DFT results

r2SCAN+rVV10 run on Si0.5Ge0.5(100) with the buckled-dimer p(2×2) reconstruction, originally bare, with an adsorbed H density of 9.8 atoms nm⁻², cell area 1.23 nm² (remark: a rebuilt layer, which a real surface needn't reach; from a provisional projection; one random arrangement of the alloy) finished: mean back-bond ICOHP before the modification step for surface silicon that takes up 1 added H (only bonds to germanium and silicon that remain intact) = -5.82 eV, bond-averaged ICOHP after surface treatment for the surviving backbonds to Ge and Si of a surface Si atom with 1 newly attached H = -5.49 eV